First-principles data

Si: the Si(001) surface with 3 O added, structure 936a05 was studied in PBEsol, where its energy referenced to the starting point equals -2.97 eV.